BEEF-vdW run on L12 Ag3In, uniaxial [111] strain of +1%, laterally clamped finished: density of states within about 0.2 eV of the Fermi energy = 0.326 states/eV per atom, ⟨vF⟩ = 11.71 10⁵ m/s
PBEsol run on A15 Nb3Si (space group Pm-3n), +1% biaxial strain in the (001) plane finished: density of states within about 0.2 eV of the Fermi energy = 1.330 states/eV per atom, energy relative to the unstrained structure = 3.683 meV per atom, mean biaxial stress (tension positive) = 3.562 GPa
LDA run on Mn2OSe (space group I-42d), on the lattice of Zn2OSe finished: density of states within about 0.2 eV of the Fermi energy = 0.737 states/eV per atom, spin polarization near the Fermi level = 6.13 %, largest atomic spin magnetic moment = 4.473 μB
PBEsol run on Ni3In2Ge (space group P6/mmm), (11-20) plane strained biaxially by -1.6% finished: density of states within about 0.2 eV of the Fermi energy = 0.557 states/eV per atom, energy relative to the unstrained structure = 5.214 meV per atom, mean biaxial stress (tension positive) = -3.236 GPa